Simulation summary

Crystal & Space group & Theory & Result \\
\hline
AgZrTiS4 & Imm2 & r²SCAN & shear modulus 23.5 GPa; Young's modulus 64.1 GPa; Poisson ratio 0.36; density 4.27 g/cm³; hydrostatic bulk modulus 77.8 GPa; universal anisotropy index 0.47 \\
LaNiCuSi2 & #129 & r²SCAN & elastic constant (C11) 227 GPa; elastic constant (C12) 50.7 GPa; elastic constant (C13) 89.1 GPa; elastic constant (C33) 194 GPa; elastic constant (C44) 93.8 GPa; elastic constant (C66) 53.7 GPa \\